Simulation summary

compound  case  functional  E$_{HOMO}$ (slab, vs. vacuum, before reaction) [eV]  E$_{LUMO}$ − E$_{vac}$ of the slab before reaction [eV]  change in the supercell dipole moment along the outward surface normal from the pre-reaction surface to the TS [e Å]  transition-state Hirshfeld charge of the reacting silicon atom [e]
α-cristobalite SiO$_2$(101) with a single-silanol density of 4.9 nm⁻²  reaction O-Si(SiCl3)Cl2* + glycol → O-Si(SiCl3)Cl(OCH2CH2OH)* + HCl (co-reactant's ligand exchange; following O-H* + Si2Cl6 → O-Si(SiCl3)Cl2* + HCl; the grafted Si is bonded to one O of the surface; SiCl3 = trichlorosilyl), 1.63 nm² supercell  r²SCAN+rVV10  -7.78  -1.76  0.20  0.38